r²SCAN+rVV10 run on orthorhombic Ag2SrGeTe4 (#23) finished: states at the Fermi level = 0.057 per eV per atom
DFT (r2SCAN) run on monoclinic Cr4Ta2C3As3 (#15) finished: states at the Fermi level = 0.49 per eV per atom
DFT (r2SCAN) run on trigonal Ga3Sc9O2 (#164) finished: states at the Fermi level = 0.51 per eV per atom
DFT (r2SCAN) run on tetragonal Au2Pd9Zr (#123) finished: states at the Fermi level = 0.72 per eV per atom
r²SCAN+U run on tetragonal V5Ba2O9 (#123) finished: states at the Fermi level = 0.097 per eV per atom
DFT (r2SCAN) run on MgZrTi (P4/nmm) finished: states at the Fermi level = 0.98 per eV per atom
DFT (r2SCAN) run on tetragonal In5CoZr (#123) finished: states at the Fermi level = 0.40 per eV per atom
DFT (r2SCAN) run on hexagonal AgLaCa (#189) finished: states at the Fermi level = 1.02 per eV per atom
DFT (r2SCAN) run on Zr4GeC2Sb (P-6m2) finished: states at the Fermi level = 0.48 per eV per atom
r²SCAN+rVV10 run on orthorhombic InAg2GeSe4 (#31) finished: states at the Fermi level = 0.16 per eV per atom
DFT (r2SCAN) run on tetragonal Th5Ge4As (#87) finished: states at the Fermi level = 0.32 per eV per atom
DFT (r2SCAN) run on tetragonal InZrSc6 (#123) finished: states at the Fermi level = 0.87 per eV per atom